Computed values

Q: What does r2SCAN give for nitinol (TiNi) in I4/mmm?
A: The magnetization M is 0.00 μ_B/atom.

Task: estimate the r2SCAN+rVV10 result for potassium cerium indium selenide (K₄Ce₃InSe₈) in R3̄m.
Answer: magnetization M 0.18 μ_B/atom

Q: What does r2SCAN give for calcium yttrium tantalum nitride (Ca₃Y₂TaN₆) in C2/m?
A: The magnetization M is 0.03 μ_B/atom.

Q: What does r2SCAN give for rubidium strontium palladium fluoride (RbSrPdF₆) in Imma?
A: The magnetization M is 0.00 μ_B/atom.

Task: estimate the r2SCAN result for SrScTiPt₂ intermetallic in I4̄m2.
Answer: magnetization M 0.00 μ_B/atom

Task: estimate the r2SCAN result for lanthanum silver nitride (La₄Ag₂N) in C2/m.
Answer: magnetization M 0.14 μ_B/atom

Task: estimate the r2SCAN+U result for BaMgVF6 in P-31c.
Answer: magnetization M 0.33 μ_B/atom

Task: estimate the r2SCAN+rVV10 result for Ag₃Cl₆I₂Pt in C2/m.
Answer: magnetization M 0.00 μ_B/atom